First-principles data

rev-vdW-DF2 gives atomic Rh adsorbed on Rh(111) a shortest bond from adsorbate Rh to surface Rh of 2.46 Å.